{"formula": "PdTi8As4Te8", "sg": "P3m1", "xc": "r²SCAN", "bulk modulus [GPa]": 53}
{"formula": "Ga23Sn2As23", "sg": "#25", "xc": "r²SCAN", "bulk modulus [GPa]": 69}
{"formula": "NiSe6I2", "sg": "#2", "xc": "r²SCAN+rVV10", "bulk modulus [GPa]": 21}
{"formula": "Sc6AsS3", "sg": "#11", "xc": "r²SCAN", "bulk modulus [GPa]": 88}
{"formula": "AcNiC2", "sg": "#9", "xc": "r²SCAN", "bulk modulus [GPa]": 126}
{"formula": "Pt3Rh6Se16", "sg": "#2", "xc": "r²SCAN+rVV10", "bulk modulus [GPa]": 72}
{"formula": "Ga8BiAs7", "sg": "#216", "xc": "r²SCAN+rVV10", "bulk modulus [GPa]": 69}
{"formula": "Rb2NpO4", "sg": "#139", "xc": "r²SCAN", "bulk modulus [GPa]": 58}
{"formula": "CsLaNb2O7", "sg": "Pmc21", "xc": "r²SCAN", "bulk modulus [GPa]": 74}
{"formula": "NbCoAl", "sg": "#62", "xc": "r²SCAN", "bulk modulus [GPa]": 175}
{"formula": "CuNiVO4", "sg": "#91", "xc": "r²SCAN+U", "bulk modulus [GPa]": 174}
{"formula": "CsRb(SH)(SeH)", "sg": "#6", "xc": "r²SCAN+rVV10", "bulk modulus [GPa]": 12}
{"formula": "PdAu6Cd", "sg": "#139", "xc": "r²SCAN", "bulk modulus [GPa]": 145}
{"formula": "Cs2Nb5O8", "sg": "#123", "xc": "r²SCAN", "bulk modulus [GPa]": 89}
{"formula": "Ti3Ag2N2", "sg": "R-3m", "xc": "r²SCAN", "bulk modulus [GPa]": 151}
{"formula": "MoGeSi", "sg": "Pnma", "xc": "r²SCAN", "bulk modulus [GPa]": 188}